Q: What does rev-vdW-DF2 give for the elementary step CH2CCH* + O* → CHCCH* + OH* on Ru(10-11)?
A: The d(C–H) at the transition state for the bond being cleaved is 1.40 Å, the length of the forming H-O bond in the transition state is 1.31 Å, the imaginary frequency of the transition state (magnitude, rigid slab) is 1585 1/cm, the q_ads(TS), net Bader charge is -1.35 e and the E_ZPE(TS) − E_ZPE(IS) is -0.13 eV.

Q: What does rev-vdW-DF2 give for the reaction Me-amd* + O* → CH3NC(CH3)NCH2* + OH* on Ir(111) (Me-amd: N,N'-dimethylacetamidinate)?
A: The d(C–H) at the transition state for the bond being cleaved is 1.53 Å, the length of the forming H-O bond in the transition state is 1.10 Å, the imaginary frequency of the transition state (magnitude, rigid slab) is 656 1/cm, the q_ads(TS), net Bader charge is -0.66 e and the E_ZPE(TS) − E_ZPE(IS) is -0.14 eV.

Task: estimate the rev-vdW-DF2 result for the reaction Rh(cod)(Cp)* + O* → Rh(cyclo[CCHCHCHCH])(cod)* + OH* on Rh(211) (cod: 1,5-cyclooctadiene).
Answer: d(C–H) at the transition state for the bond being cleaved 1.42 Å, length of the forming H-O bond in the transition state 1.32 Å, imaginary frequency of the transition state (magnitude, rigid slab) 1641 1/cm, q_ads(TS), net Bader charge -0.83 e and E_ZPE(TS) − E_ZPE(IS) -0.16 eV

Q: What does rev-vdW-DF2 give for the elementary step Mo(C2H5)Cl3* + * → Mo(C2H4)Cl3* + H* on Mo(110)?
A: The d(C–H) at the transition state for the bond being cleaved is 1.53 Å, the imaginary frequency of the transition state (magnitude, rigid slab) is 963 1/cm, the q_ads(TS), net Bader charge is -1.78 e and the E_ZPE(TS) − E_ZPE(IS) is -0.19 eV.